First-principles data

When a Zn atom (neighbours O at 1.95, 1.96 and 2.07 Å; nearest metal Ga at 2.96 Å; 2.04 Å from the defect) with the most spin in its sphere at an O vacancy (charge +1; the missing O was bonded to 1 In and 2 Zn; nearest metals Zn at 1.9 Å, Zn at 2.0 Å, In at 2.7 Å, Ga at 3.6 Å and Zn at 3.6 Å) in a-InGaZnO4 obtained at a quenching rate of 270 K ps⁻¹ is calculated with LAK on r2SCAN geometries (remark: not checked against measurements; a learned potential made the glass; the isotropic part lacks core polarization; this form is never the stable one in HSE06), the isotropic ⁶⁷Zn hyperfine coupling is 279 MHz, the principal ⁶⁷Zn hyperfine value (smallest in size) is 269 MHz, the principal ⁶⁷Zn hyperfine value (middle in size) is 272 MHz and the principal ⁶⁷Zn hyperfine value (largest in size) is 297 MHz. We ran r²SCAN on interstitial Cr in monoclinic HfO2 [P21/c] (remark: a lower state may be missing) and found that its unpaired electrons (charge +5) is 1, its unpaired electrons (charge +4) is 2, its unpaired electrons (charge +3) is 3, its unpaired electrons (charge +2) is 4, its unpaired electrons (charge +1) is 3 and its unpaired electrons (charge 0) is 2. When tetrakis(tert-butoxo)hafnium adsorbed on a full inhibitor layer of pyridine (bound by pyridine → pyridine*; 2.5 per nm²) on bare Ru(0001) slab (1.57 nm² of surface per supercell) is calculated with r2SCAN+rVV10 (remark: not checked against measurements), the molecular adsorption energy (negative if bound) is -1.23 eV. When a single In interstitial in H-free a-SiOC containing 9% C (in charge state +3, E_F = (E_VBM + E_CBM)/2, averaged over the most favourable site per cell) is calculated with r2SCAN+rVV10 on r2SCAN geometries (remark: not checked against measurements; the glass is a bond-switching model), the solution energy (against bulk In) is 6.01 eV and the solution energy (against a free In atom) is 3.37 eV. We ran r2SCAN+rVV10//rev-vdW-DF2 on the reaction Ni(iPr-dad)2(g) + Al(CH3)3(g) → NiAl(s) + 5 CH3CCH(g) + 4 HCN(g) + 17/2 H2(g) (iPr-dad: 1,4-diisopropyl-1,4-diazabutadiene) (remark: this method missed its lab check, putting depositions too far uphill) and found that its electronic reaction energy is 19.49 eV, its reaction free energy with each gas at 1 bar (200 °C) is 6.19 eV, its reaction free energy with each gas at 1 bar (300 °C) is 3.92 eV and its reaction free energy with each gas at 1 bar (400 °C) is 1.64 eV. When an interstitial titanium atom in hexagonal La2O3 is calculated with r2SCAN with HSE06 band edges (remark: a lower state may be missing), the zero phonon line (hole capture at charge +2) is 2.84 eV, the relaxation energy (hole capture at charge +2) is 1.38 eV, the mean phonon energy (hole capture at charge +2) is 42 meV, the classical barrier to nonradiative capture (hole capture at charge +2) is 0.38 eV and the emission width at 300 K (hole capture at charge +2) is 0.69 eV. We ran RPBE ΔSCF on r2SCAN+rVV10 geometries on a C atom (bonded to 2 O and C, and to Ru of the surface) of intact adsorbed acetic acid on bare RuAl (110) substrate (surface coverage 1.00 nm⁻²) (remark: not checked against measurements) and found that its core-level C 1s binding-energy shift (relative to C bonded to 2 O and C in gaseous AcOH, after adding the adsorbate-free surface's work function) is -3.58 eV. We ran rev-vdW-DF2//r2SCAN+rVV10 on the reaction Mo(NMe2)4 → Mo(NMe2)3* + NMe2* (opening one of the surface's Si-Si bonds; Mo(NMe2)4 = tetrakis(dimethylamido)molybdenum) on dimerized Si(100)-(2×1) surface saturated with one H atom per dimer atom (1.18 nm² of surface per supercell) (remark: r2SCAN+rVV10 missed its lab check on barriers; a higher saddle may lie on the way; a structure isn't fully relaxed; an unconfirmed saddle) and found that its transition-state energy (relative to the separated reactants) is 0.32 eV.